With r2SCAN meta-GGA, we obtain for Zr<sub>2</sub>MoIn (Fm-3m, cubic) a theoretical density of 8.03 g/cm3, a decomposition energy (negative if stable) of 103 meV/atom, a cohesive energy per atom of 5.04 eV per atom and a N(E<sub>F</sub>) of 0.57 per eV per atom.